Simulation summary

tetragonal NbNi₁₅Sn₄ (No. 123); r²SCAN; distance between the nearest niobium and nickel atoms 2.54 Å; first-neighbor distance r(Ni–Ni) 2.54 Å; distance between the nearest nickel and tin atoms 2.59 Å
orthorhombic Fe₂SbY₆ (No. 71); r²SCAN; volume per atom 26.5 A^3/atom
La6Sn2BiTe3 (C2/m); r²SCAN+rVV10; PDOS(EF) of lanthanum 5d orbitals per eV per atom of La 0.35; PDOS(EF) of lanthanum 4f orbitals per eV per atom of La 0.050; PDOS(EF) of tin 5s orbitals per eV per atom of Sn 0.001; PDOS(EF) of tin 5p orbitals per eV per atom of Sn 0.12; PDOS(EF) of bismuth 6s orbitals per eV per atom of Bi 0.001; PDOS(EF) of bismuth 6p orbitals per eV per atom of Bi 0.062
orthorhombic F₇KRb₅ (No. 63); r²SCAN; rubidium 4p occupation number per atom 6.0; occupied Rb 4p band center relative to the valence band maximum -7.73 eV; potassium 3p occupation number per atom 6.0; occupied K 3p band center relative to the valence band maximum -10.07 eV; fluorine 2p occupation number per atom 5.7; occupied F 2p band center relative to the valence band maximum -0.92 eV
AgCu2GeSe4 (I-42m); r²SCAN; density of states at the Fermi level 0.70 per eV per atom
antiperovskite Ba₃OSn; r²SCAN+rVV10; real part of the dielectric function at 633 nm 7.0; ε2 at 633 nm 12
rhombohedral Cu₂NiPdSc₄ (No. 166); r²SCAN; scandium 3d occupation number per atom 1.9; centroid of the occupied Sc 3d PDOS (EF = 0) -2.09 eV; nickel 3d occupation number per atom 8.9; centroid of the occupied Ni 3d PDOS (EF = 0) -2.03 eV; palladium 4d occupation number per atom 9.3; centroid of the occupied Pd 4d PDOS (EF = 0) -3.77 eV
Sc5Pd6In (Immm); r²SCAN; indium 5p occupation number per atom 2.5; centroid of the occupied In 5p PDOS (EF = 0) -2.93 eV
monoclinic AuS₃ScSr (No. 11); r²SCAN; density of states at the Fermi level 0.021 per eV per atom
rhombohedral Ag₃S₈SnY₃ (No. 166); r²SCAN; distance between the nearest tin and sulfur atoms 2.59 Å; distance between the nearest yttrium and sulfur atoms 2.71 Å; distance between the nearest silver and sulfur atoms 2.77 Å
tetragonal AgBaIn₂Pb (No. 107); r²SCAN; distance between the nearest silver and indium atoms 2.83 Å; distance between the nearest silver and lead atoms 2.86 Å; distance between the nearest barium and lead atoms 3.69 Å
monoclinic LaMgMnO₆Sn (No. 7); r²SCAN+U; Vzz at the Sn nucleus -9.00 ×10²¹ V/m²; quadrupole asymmetry parameter for tin 0.26
tetragonal Pd₂ScY₂ (No. 127); r²SCAN; calculated bandgap energy 0.00 eV
Rb3Sc(BO3)2 (P-3m1); r²SCAN; energy separation ΔE to the next valence band 0.30 eV
LiAgIn2S4 (I-4); r²SCAN shifted to the HSE06 gap; calculated energy difference ΔE (absorption onset minus band gap) 0.02 eV; direct absorption onset at α = 10 μm⁻¹ 3.40 eV; absorption coefficient at 589 nm from direct transitions 0.00 per μm; ideal solar cell efficiency η (thickness L = 0.5 μm, direct absorption) 14.3 %
SrAg3Bi2 (C2/m); r²SCAN+rVV10; reflectance at 450 nm 55 %; reflectance at 550 nm 54 %; reflectance at 633 nm 53 %; reflectance at 650 nm 52 %
orthorhombic GaMg₂N₄Ta (No. 31); r²SCAN shifted to the HSE06 gap; refractive index at 589 nm for light polarized along a 2.30; b-axis refractive index at 589 nm 2.23; refractive index along the c axis at 589 nm 2.32
triclinic ordered Hf₀.₇₅Zr₀.₂₅O₂ (No. 1); r²SCAN with spin–orbit coupling; valence-band spin splitting 0.00 meV; linear spin-splitting coefficient for holes 0.05 eV Å; magnitude of the conduction-band spin splitting 54 meV
monoclinic FeKNbSe₃ (No. 11); r²SCAN; electron effective mass along [010] 0.37 m₀; me* along [101] 2.2 m₀
tetragonal CaF₈LiPa (No. 82); r²SCAN; Vzz at the Li nucleus 0.107 ×10²¹ V/m²; quadrupole asymmetry parameter for lithium 0.00; absolute value of eQV_zz/h at the lithium nucleus 0.104 MHz; highest NQR transition frequency for Li 0.052 MHz; Vzz at the Ca nucleus -0.66 ×10²¹ V/m²; quadrupole asymmetry parameter for calcium 0.00
tetragonal HfPd₇Sb₂ (No. 139); r²SCAN; antimony 5p occupation number per atom 3.3; centroid of the occupied Sb 5p PDOS (EF = 0) -4.23 eV
tetragonal FeO₆SbSr₂ (No. 87); r²SCAN+U; electron effective mass mn* (density of states) 1.6 m₀; effective conduction band density of states (300 K) 5.1e+19 cm⁻³; energy distance to the next-lowest conduction band with the same spin orientation 0.13 eV; effective mass of holes 1.0 m₀; density-of-states mass md* for holes 2.3 m₀; Nv at 300 K 9e+19 cm⁻³
triclinic CH₆CaN₂O₁₀Re₂ (No. 2); r²SCAN+rVV10; distance between the nearest oxygen and hydrogen atoms 0.97 Å; distance between the nearest nitrogen and hydrogen atoms 1.01 Å; distance between the nearest carbon and oxygen atoms 1.27 Å; distance between the nearest rhenium and oxygen atoms 1.72 Å; distance between the nearest calcium and oxygen atoms 2.36 Å
Al3O4F (Cc); r²SCAN; Vzz at the F nucleus -9.10 ×10²¹ V/m²; quadrupole asymmetry parameter for fluorine 0.75